{"compound": "cubic diindium trioxide", "system": "point defect S_O, charge +3, spin 1/2, about C1 symmetry, nucleus: O with 4 In at 2.20 to 2.26 Å, 2.78 Å from the atom with the most spin", "method": "DD-PBE0 on HSE06 geometries", "remark": "this charge is never the stable one", "isotropic ¹⁷O hyperfine coupling a [MHz]": -19.1, "axial ¹⁷O hyperfine coupling b (A∥ = a + 2b) [MHz]": -21.4, "quadrupole coupling eQVzz/h of ¹⁷O [MHz]": -1.98, "net spin on the atom (in its Voronoi cell) [electrons]": 0.129}
{"compound": "theta-aluminum(III) oxide", "system": "v_Al-v_O associate, charge +1, spin 1, on the Al site with 4 O at a mean 1.77 Å and the O site with 3 Al at a mean 1.83 Å, about C1 symmetry, nucleus: O with 3 Al at 1.79 to 1.94 Å, 4.8 Å from the atom with the most spin", "method": "r2SCAN on HSE06 geometries", "remark": "in a test radical the isotropic part was over 25% off the all-electron value", "isotropic ¹⁷O hyperfine coupling a [MHz]": -35.2, "axial ¹⁷O hyperfine coupling b (A∥ = a + 2b) [MHz]": -37.0}